DFT results

compound & space group & functional & shear modulus μ [GPa] & Young modulus [GPa] \\
\hline
cubic MgZrF6 & - & r²SCAN & 39 & 102 \\
CaRhIn2 & No. 63 & r²SCAN & 25 & 66 \\
Sc3BeAl3Si2 & No. 189 & r²SCAN & 78 & 186 \\
MnMo2N3 & No. 123 & r²SCAN & 168 & 421 \\
NaScO2 & No. 194 & r²SCAN & 60 & 154 \\
YRhIn & No. 189 & r²SCAN & 32 & 87 \\
K2HgIBr3 & P21 & r2SCAN+rVV10 & 6 & 16 \\
LaB4 & No. 127 & PBE & 154.6 & 356 \\